Calculated properties

At the DFT-LDA level, tungsten carbide (WC) (P6<sub>3</sub>mc) ((0001) in-plane biaxial strain of +3.6%) shows a strain normal to the (0001) plane of -2.546 %.
At the SevenNet-l3i5 (machine-learned potential) level, NbRu (R-3m) shows a formation energy of 0.02 eV/atom.